Simulation summary

LDA predicts that a Mg_Ag center in tetragonal AgCuGa4 in P4/mmm (1/4 substitution) (remark: doubtful: it includes the strain energy of another functional's geometry) has a ΔE_sub of 0.47 eV.
MACE-MPA-0 (machine-learned potential) predicts that a S_N center (site 1 of 2) in monoclinic AlAs4Ga5N2 in Cm (1/6 substitution) has a ΔE_sub of -1.31 eV.